Calculated properties

W_Ga near the a-HfO2/a-InGa3Zn2O8 interface, layer: amorphous InGa3Zn2O8, distance from interface 2: 0.9 Å, bonded atoms: 4 O; HISS (remark: one site in one model; shallow levels aren't counted; includes a wider rearrangement of the stack); stable charge with the Fermi level at the VBM of amorphous InGa3Zn2O8 3 e; stable charge with the Fermi level at the CBM of amorphous InGa3Zn2O8 2 e